Calculated properties

Calculations on a sheet of NbS2 (+1% uniaxial strain in its plane, at right angles to a shortest lattice vector) with MS2 yield a workfunction of 5.4 eV.